r2SCAN+rVV10 run on strontium nickel copper silicide (Sr2NiCu3Si2) (space group P3m1, No. 156), (11-20) face, 8.1 Å film finished: WF = 3.42 eV
r2SCAN run on Hg4Cd2Se3Te3 (space group Cm, No. 8), Ga replacing Hg (Ga_Hg) (next to 2 Se and 2 Te), 1 in 12 finished: lattice parameter a = 7.781 Å, b = 13.50 Å, unit-cell parameter c = 7.783 Å, average of the 4 shortest interatomic distances from the doping site = 2.567 Å, change in cell volume per atom = -0.562 %
optB86b-vdW run on mercury zinc telluride (HgZn2Te3) (space group Pm, No. 6), neutral native Te interstitial (Te_i), 24-atom cell, from the pure elements (remark: doubtful: it includes the strain energy of another functional's geometry) finished: defect formation energy = 2.06 eV
r2SCAN+SOC run on Au-Ag-In compound AuAgIn (space group I4mm, No. 107) (remark: doubtful: it includes the strain energy of another functional's geometry) finished: formation energy from the elements = -0.13 eV atom⁻¹
HSE06 run on KInS (space group Cmcm), (001) surface, 9.0 Å film finished: calculated energy gap = 1.60 eV
PET-OMAD-S (machine-learned potential) run on Y2Sc2Ge2N (space group I4/mmm), (100) surface, 10.6 Å film finished: E_surf = 1.42 J/m²
r2SCAN+rVV10 run on mullite-type Fe4Bi2O9, As replacing Bi (As_Bi), 1 in 4 (remark: not the ground state; doubtful: it includes the strain energy of another functional's geometry) finished: substitutional energy = 0.14 eV
LDA run on Cs3LaI6 (space group P42/m) finished: calculated widest DOS gap near the Fermi level EF = 3.240 eV, calculated energy separation between the highest filled and lowest empty states = 3.240 eV
LDA run on SrTiO3 (space group R-3c), La substituting for Sr, 1 in 8 (remark: doubtful: it includes the strain energy of another functional's geometry) finished: substitutional energy = -1.21 eV
r2SCAN run on barium lanthanum silver sulfide (BaLaAgS3) (space group P21/m, No. 11), (0 1 0) face, 6.4 Å film finished: E_surf = 0.81 J/m²
rVV10 run on Sn2NbSe3S3 (space group Cm, No. 8) finished: volume per atom = 25.1 Å^3/atom
LDA run on tolbachite (CuCl2) (space group C2/m), sheet, 3 layers finished: largest single-site spin moment (m_max) = 0.458 Bohr magnetons
PBEsol run on NiPt3Pd8Tl4 (space group I4/mmm) finished: volume per atom = 16.0 Å^3/atom
PBEsol run on GdH2O2Cl (space group P21/m), Zr substituting for Gd, 1 in 4 finished: lattice parameter a = 6.177 Å, b = 3.612 Å, unit-cell parameter c = 6.487 Å, average of the 6 shortest interatomic distances from the doping site = 2.227 Å, change in cell volume per atom = -1.608 %
TM run on zirconium indium nitride (Zr3InN) (space group Cmcm, No. 63), P replacing N (P_N), 1 in 6 (remark: doubtful: it includes the strain energy of another functional's geometry) finished: substitutional energy = 1.52 eV
PBEsol run on indium gallium phosphide (In3Ga4P7) (space group R3m, No. 160) finished: formation energy from the elements = -0.29 eV atom⁻¹
PBEsol run on ordered Mg0.8Cd0.2Te (space group R3m, No. 160) finished: calculated minimum vertical band gap = 1.642 eV
vdW-DF3-opt2 run on lithium magnesium bismuth arsenide (Li2Mg2BiAs) (space group P-4m2, No. 115), Cu replacing Mg (Cu_Mg), 1 in 8 (remark: doubtful: it includes the strain energy of another functional's geometry) finished: substitutional energy = 1.66 eV
BEEF-vdW run on vanadium selenide (V5Se4) (space group I4/m, No. 87), Sb replacing vanadium (Sb_V) (12-fold site), 1 in 15 (remark: doubtful: it includes the strain energy of another functional's geometry) finished: substitutional energy = 3.28 eV
HSE12s run on (1 0 0)-oriented trinickel aluminide surface (space group Pmmn, No. 59), 4.0 Å film (remark: doubtful: it includes the strain energy of another functional's geometry) finished: E_surf = 1.92 J/m²
PBEsol run on Fe-Co-Pd compound Fe2CoPd3 (space group P4/mmm, No. 123) finished: frequency of the lowest Γ-point optical mode (negative values denote imaginary frequencies) = 84.51 cm^-1
r2SCAN run on Mn6Co5Ge (space group Cmmm), (010) surface, 18.1 Å film finished: average DOS within approximately ±0.2 eV of the Fermi level = 0.517 states/eV per atom, DOS spin polarization near EF = 3.81 %, largest single-site spin moment (m_max) = 3.769 Bohr magnetons
r2SCAN run on clinopyroxene MgGeO3 (space group C2/c), Ca substituting for Mg (site 2 of 2), 1 in 8 finished: lattice parameter a = 9.743 Å, b = 8.973 Å, unit-cell parameter c = 5.223 Å, average of the 6 shortest interatomic distances from the doping site = 2.300 Å, change in cell volume per atom = 3.099 %
PBEsol run on Cs2ZrO3 (space group Cmcm) finished: lattice parameter a = 11.22 Å, b = 7.617 Å, unit-cell parameter c = 5.910 Å
r2SCAN run on Ti-Mo compound TiMo7 (space group R-3m, No. 166), neutral vacancy on the Ti sublattice (V_Ti), 32-atom cell finished: mean radial shift ⟨Δr⟩ of the defect's first neighbours (negative if inward) = -0.044 Å, maximum host-atom displacement = 0.099 Å
rMS-RPBEl run on manganese antimonide (Mn3Sb), (111) film, about 9 Å thick finished: net spin moment = 1.89 μ_B/atom
r2SCAN run on cadmium mercury telluride (Cd5Hg2Te7) (space group Cm, No. 8) finished: lattice parameter a = 8.042 Å, b = 4.643 Å, unit-cell parameter c = 26.62 Å
PBEsol run on Rb2Co2NiS4 (space group Fmmm), (110) surface, 7.3 Å film finished: largest single-site spin moment (m_max) = 1.341 Bohr magnetons
PBEsol run on MgLaCuGa2 (space group I-4m2) (remark: without LO-TO splitting) finished: highest phonon wavenumber at q = 0 (without LO–TO splitting) = 282 cm^-1
HSE06 run on tantalum iron germanide (TaFeGe) (space group P63mc, No. 186), Mo replacing Ta (Mo_Ta), 1 in 12 finished: average DOS within approximately ±0.4 eV of the Fermi level = 0.304 states/eV per atom, DOS spin polarization near EF = -20.63 %, net spin magnetization integrated over the cell = 23.06 Bohr magnetons, largest single-site spin moment (m_max) = 2.530 Bohr magnetons
r2SCAN run on Fe-Co-Pt-Ni compound Fe2CoPt2Ni3 (space group P4mm, No. 99), neutral vacancy on the Fe sublattice (V_Fe) (next to 8 Ni and 4 Pt), 32-atom cell finished: average DOS within approximately ±0.4 eV of the Fermi level = 0.665 states/eV per atom, DOS spin polarization near EF = -51.18 %, net spin magnetization integrated over the cell = 41.08 Bohr magnetons, largest single-site spin moment (m_max) = 3.300 Bohr magnetons
r2SCAN run on Lu-Pb compound LuPb2 (space group I4/mmm, No. 139) finished: average DOS within approximately ±0.2 eV of the Fermi level = 0.817 states/eV per atom, avg. Fermi velocity vF = 6.895 10⁵ m/s